Computed values

| Compound | Symmetry | Theory | Result |
|---|---|---|---|
| BiScBr6 (bismuth scandium bromide) | C2 | hybrid DFT (HSE06) | calculated electronic band gap 4.2 eV |
| brenkite (Ca2(CO3)F2) | - | DFT (r2SCAN) | Vzz at the F nucleus 2.00 ×10²¹ V/m²; η of the EFG at F 0.36 |
| NaCl-type gadolinium monotelluride | - | r2SCAN+rVV10 | single-crystal elastic constant C11 171 GPa; single-crystal elastic constant C12 12.6 GPa; single-crystal elastic constant C44 8.7 GPa |
| Sc6RhIr5 intermetallic | Cmmm | DFT (r2SCAN) | mean Bader charge on scandium atoms 1.63 e; mean Bader charge on rhodium atoms -1.28 e; mean Bader charge on iridium atoms -1.70 e |